Computed values

We ran LDA on Rb$_4$TlBr$_5$ (I4) (remark: doubtful: it includes the strain energy of another functional's geometry) and found that its formation energy from the elements is -1.78 eV per atom.
When BaAg$_2$Cl$_8$ (I422) is calculated with r2SCAN, the formation energy from the elements is -1.06 eV per atom.
We ran PBEsol on Rb$_2$PdF$_5$ (P4/mmm) and found that its formation energy from the elements is -2.14 eV per atom.
We ran MS-PBEl on Sc4SSe3Te2 (R3m) (remark: doubtful: it includes the strain energy of another functional's geometry) and found that its formation energy from the elements is -1.56 eV per atom.
We ran LDA on GeSn2Te3 (P-3m1) and found that its formation energy from the elements is -0.21 eV per atom.
We ran HSE06 on BaHfSb$_2$ (R$\bar{3}$m) and found that its formation energy from the elements is -0.90 eV per atom.
We ran HSE06 on TaNb2Pd3 (P4/mmm) (remark: doubtful: it includes the strain energy of another functional's geometry) and found that its formation energy from the elements is -0.36 eV per atom.
We ran SevenNet-0 (machine-learned potential) on CaPtGe (Imm2) and found that its formation energy from the elements is -0.94 eV per atom.
When In2Al2SbAs3 (P-4m2) is calculated with r2SCAN, the formation energy from the elements is -0.42 eV per atom.
When ordered SnS$_{0.5}$Se$_{1.5}$ (C2/m) is calculated with LDA (remark: doubtful: it includes the strain energy of another functional's geometry), the formation energy from the elements is -0.39 eV per atom.
When TiMoReS6 (Cm) is calculated with r²SCAN+rVV10, the formation energy from the elements is -1.09 eV per atom.
We ran MACE-MPA-0 (machine-learned potential) on BaAu$_2$HfSe$_3$S (P1) (remark: doubtful: it relaxed to a cell whose proportions differ from the given one's by over 8%) and found that its formation energy from the elements is -1.03 eV per atom.
We ran PBEsol on YAgGe$_2$S$_4$ (P2/m) and found that its formation energy from the elements is -0.77 eV per atom.
We ran r2SCAN on Ti$_2$TaNbRu$_4$ (P4/mmm) and found that its formation energy from the elements is -0.58 eV per atom.
When NbCo2Zn (Fm-3m) is calculated with RPA@PBEsol (remark: doubtful: it includes the strain energy of another functional's geometry), the formation energy from the elements is -0.15 eV per atom.
When Na$_2$BiIO$_6$ (Fm$\bar{3}$m) is calculated with PBEsol (remark: doubtful: two programs disagree under PBEsol), the formation energy from the elements is -1.10 eV per atom.